Calculated properties

Q: What does Boltzmann equation in PET-MAD, on a structure that the potential relaxed and DFT didn't give for La6O12W [R-3] (temperature: 300)?
A: The average phonon thermal conductivity at 300 K from Boltzmann transport with an ML potential is 2.84 W/m·K, the MLIP-BTE lattice thermal conductivity κL in the best-conducting direction at 300 K is 3.22 W/m·K, the lowest principal lattice thermal conductivity (LTC) at 300 K from a phonon BTE calculation with a machine learning potential (MLP) is 2.64 W/m·K, the κL,max/κL,min at 300 K (MLIP, BTE) is 1.22, the Tr(κL)/3 of the isotope-pure crystal at 300 K from the phonon Boltzmann equation with an ML interatomic potential is 2.84 W/m·K and the mean ratio of phonon linewidth to phonon frequency at 300 K from the Boltzmann equation with MLIP force constants is 3.5 %.

Q: What does DFT-r2SCAN give for BaTa2Nb2O6 [P4/mmm]?
A: The ρ_calc is 9.05 g cm⁻³, the energy above the convex hull of competing phases is 10 meV per atom, the cohesive energy (E_coh) is 7.03 eV per atom and the total density of states (TDOS) at EF is 0.18 per eV per atom.

Q: What does DFT-r2SCAN give for LuO4Sb [I41/a]?
A: The average volume per atom is 12.1 Å3/atom.

Task: estimate the DFT-r2SCAN result for Cl7Hg2Nb [Cc].
Answer: formation energy from the elements -1.18 eV per atom

Task: estimate the DFT-r2SCAN result for Li7Pb5 [P4/mmm].
Answer: formation energy from the elements -0.33 eV per atom

Q: What does PBEsol, for the best-conducting or the mean polarisation give for HfLuSbTe [R3m] (wavelength: 800, thickness: 10)?
A: The energy of the first plasmon for the polarisation of highest conductivity or averaged over polarisations is 16.86 eV.

Task: estimate the DFT-r2SCAN result for Ru3Y5 [P63/mcm] (remark: the magnetic order is undecided).
Answer: net magnetic moment μ 0.04 μB per atom

Task: estimate the perturbation theory for the dielectric response (r²SCAN) result for CaMg2P2 [P-3m1].
Answer: electronic dielectric constant used for the polaron calculation 7.01

Task: estimate the DFT-r2SCAN result for La3Pt [Cmcm].
Answer: average volume per atom 31.8 Å3/atom

Task: estimate the r²SCAN+rVV10 result for O4SeTe [Cc].
Answer: net magnetic moment μ 0.00 μB per atom

Task: estimate the DFT-r2SCAN result for Ir3NiYZn [P-6m2].
Answer: average volume per atom 16.2 Å3/atom

Task: estimate the r²SCAN, from the optical spectrum result for CaCu2P2 [I4/mmm].
Answer: intraband plasma energy ħω_p 2.93 eV

Task: estimate the DFT-PBEsol result for Hf2Se [P63/mmc].
Answer: ratio of the resistivity along the least conductive direction to that along the most conductive 2.99, phonon-limited resistivity along the most conductive direction at 300 K 43.98 uOhm cm, square-wire resistivity ρ (w = 8 nm, T = 300 K) 65.1 uOhm cm, Drude relaxation time at 300 K 14.3 fs, plasma frequency (PBEsol) 2.46 eV and phonon-limited electrical resistivity at 77 K from the Ziman formula 10.88 uOhm cm

Q: What does r²SCAN+rVV10 give for MoGeAs [C2/m]?
A: The net magnetic moment μ is 0.00 μB per atom.

Q: What does PET-MAD, harmonic (on a structure that the potential relaxed and DFT didn't) give for Hf3N4Na [R-3m] (element: Na)?
A: The wavenumber of the lowest-lying q = 0 optical phonon computed with an ML potential (negative for an unstable mode) is 59 cm^-1, the highest zone-centre mode wavenumber from an ML force field neglecting LO/TO splitting is 594 cm^-1, the lowest vibrational wavenumber among modes that double the unit cell (machine-learned force field, negative when imaginary) is 29 cm^-1, the most negative phonon frequency (MLIP, 0 if no imaginary modes) is 0 cm^-1, the upper limit of the phonon spectrum predicted by an ML potential is 641 cm^-1 and the average phonon frequency from a machine-learning interatomic potential is 316 cm^-1.

Task: estimate the rev-vdW-DF2 result for orthorhombic FTl [Pbcm].
Answer: formation energy from the elements -1.78 eV per atom
As measured, it has a formation enthalpy of -327 kJ/mol (orthorhombic, 298 K).